With GGA-PBEsol, we obtain for AgIn3Sb2Te2 (P-4m2, no. 115) ((001) biaxial strain, ε = +3%) a volume of 34.5 Å³/atom. Calculations on Y3AsS2 (P-3m1) (on the lattice of Sc3AsS2) with r2SCAN+SOC yield a density of states within about 0.2 eV of the Fermi level of 0.302 states/eV per atom. Calculations on LiO8 (Cm) (at 6 GPa) with r²SCAN yield a longest distance from Li to its first shell of neighbours of 2.117 Å and a change in volume of -11.96 %. Calculations on MgPtCu2 (P4/mmm, no. 123) with HSE yield a density of states within about 0.4 eV of the Fermi level of 0.188 states/eV per atom and a highest zone-centre vibration of the computed cell of 306.5 cm⁻¹. Calculations on Cu3MoAs2 (P-4m2, no. 115) with HSE (remark: without LO-TO splitting) yield a highest zone-center phonon of 266 cm-1. Calculations on Mg3Cd2ZnSe6 (P3m1, no. 156) (in the Mg3Cd2ZnS6 lattice) with HISS yield a calculated band gap of 2.86 eV. Calculations on Co6ZnGaSn4 (P6/mmm, no. 191) with BLYP+SOC yield a calculated band gap of 0.00 eV. Calculations on HfAuAl (P-6m2, no. 187) with RPA@r2SCAN yield a formation energy of -0.52 eV/atom. With GGA-PBEsol, we obtain for Ru4NiAu (P4/mmm, no. 123) a formation energy of 0.19 eV/atom. With PET-OMAD-S (machine-learned potential), we obtain for ordered In0.5Ga0.5Bi (P3m1, no. 156) a bulk modulus of 36 GPa. Calculations on MgSc2Te4 (R-3m) with PET-MAD-S 1.6+D3(BJ) (machine-learned potential) (remark: without LO-TO splitting) yield a highest zone-center phonon of 266 cm-1. With HSE, we obtain for CdBe2S2Se (Imm2, no. 44) (uniaxially strained by -1.6% along [100]) a calculated smallest direct gap of 2.457 eV. With HSE, we obtain for Y4AgAl3 (I4/mmm, no. 139) a lowest optical phonon at the zone centre (negative if imaginary) of 53.57 cm⁻¹. Calculations on RbIn2TlSe4 (P-6m2, no. 187) with vdW-DF-cx yield a calculated band gap of 0.71 eV. Calculations on WRh (P4/nmm, no. 129) with HSE yield a volume of 14.7 Å³/atom. With LC-ωPBE+SOC, we obtain for CaWSe4 (I41/a) a calculated smallest direct gap of 5.538 eV. With HISS+SOC, we obtain for SnSi2Ge3 (P3m1, no. 156) a volume of 23.2 Å³/atom. With r²SCAN, we obtain for Si5C3 (I-42m, no. 121) (uniaxially strained by -1.5% along [001]) a volume of 12.3 Å³/atom. Calculations on SrCaZnAs2 (Cmc21, no. 36) ((100)-plane biaxial strain: +1.6%, cell clamped out of plane) with DD-r2SCANH yield a calculated smallest direct gap of 1.548 eV. With r²SCAN, we obtain for Ta2Hf5 (I4/mmm, no. 139) a lowest optical phonon at the zone centre (negative if imaginary) of 51.97 cm⁻¹. Calculations on CsNaPdH2 (I4mm, no. 107) ((001) biaxial strain, ε = +1.5%) with HSE yield a calculated band gap of 0.87 eV. With HSE, we obtain for NiAuBi2 (P-3m1) (on the lattice of NiAuSn2) a density of states within about 0.2 eV of the Fermi level of 0.310 states/eV per atom. Calculations on Nb6InSn (Pm-3, no. 200) (uniaxially strained by -1% along [001]) with r2SCAN+rVV10 yield a volume of 18.5 Å³/atom. With LDA, we obtain for CsI2 (C2/m) (+4.5% shear strain between [010] and [100]) an energy relative to the unstrained cell of 0.847 meV/atom and a shear stress of 0.125 GPa. Calculations on PdNiGe (P4/nmm) (+1.5% uniaxial strain along [110]) with GGA-PBEsol yield a volume of 13.4 Å³/atom. With SevenNet-l3i5 (machine-learned potential), we obtain for LuVSe4 (I41/a, no. 88) a highest zone-centre vibration of the computed cell of 322.3 cm⁻¹. Calculations on PrIrPt (Imma) (-3% uniaxial strain along [100]) with GGA-PBEsol (remark: doubtful) yield a magnetic moment of 0.67 μB/atom. With GGA-PBEsol, we obtain for Hg3ZnSTe3 (R3m, no. 160) ((11-20) biaxial strain, ε = -1.2%) a lowest optical phonon at the zone centre (negative if imaginary) of 13.09 cm⁻¹. Calculations on TiGeO4 (Cmmm, no. 65) (uniaxially strained by +0.75% along [001]) with rMS-RPBEl yield an energy relative to the unstrained cell of 0.499 meV/atom and a uniaxial stress, positive in tension of 2.741 GPa. Calculations on scheelite-type barium molybdate(VI) (I41/a, no. 88) (uniaxially strained by +1.6% along [100]) with r²SCAN yield an energy relative to the unstrained cell of 0.686 meV/atom and a uniaxial stress, positive in tension of 0.833 GPa. Calculations on Ag2Ge4Sb5As (Cm, no. 8) with optB88-vdW yield a density of states within about 0.4 eV of the Fermi level of 0.216 states/eV per atom. With r2SCAN-L, we obtain for CaCdZn2Te4 (R3m, no. 160) a hole mass (harmonic mean over directions) of 0.457 m_e.